First-principles data

Task: estimate the r2SCAN+D3(BJ) result for a (1 1 0)-oriented surface of Ti₂Pd₂GaBi intermetallic in I-42d (8.6 Å thick).
Answer: E_vac − E_CBM 4.05 eV

Task: estimate the HISS result for a (11-20)-oriented surface of potassium iridium fluoride KIrF₆ in R-3m (11.4 Å thick) (remark: doubtful: it includes the strain energy of another functional's geometry).
Answer: surface energy σ 0.06 J/m²

Q: What does HSE06+D3(BJ) give for Pb on the In site (Pb_{In}) (site 1 of 5) in In₅Ga₃Te₂Se₆ in P1 (1 in every 10 substituted)?
A: The computed widest DOS gap near the Fermi level EF is 0.420 eV and the computed ε(lowest unoccupied) − ε(highest occupied) is 0.000 eV.

Task: estimate the SCAN+rVV10 result for a neutral Te antisite on the Mo site (Te_{Mo}) in WMoS₃Te in R3m (simulation box of 54 atoms).
Answer: computed ε(lowest unoccupied) − ε(highest occupied) 0.026 eV

Q: What does r2SCAN+rVV10 give for Ti substituting for Mn in V6MnIn in Pm-3 (1 in 4)?
A: The ΔE_sub is 0.25 eV.

Q: What does r²SCAN give for a (0 1 0)-oriented surface of hafnium nickel phosphide Hf₂NiP in P2₁/m (5.3 Å thick)?
A: The computed Eg is 0.00 eV.

Task: estimate the HSE06+D3(BJ) result for Hf on the Zr site (Hf_{Zr}) in ordered Zr₀.₅Ti₀.₅Se₂ in P2/m (1 in every 4 substituted).
Answer: density of states N(E) averaged over approximately EF ± 0.4 eV 0.086 states/eV per atom

Task: estimate the r2SCAN+rVV10 result for a neutral Ge vacancy in NbCoGe in F-43m (48-atom cell).
Answer: net magnetic moment of the simulation cell (spin only) 2 μB and largest atomic spin magnetic moment 0.128 μB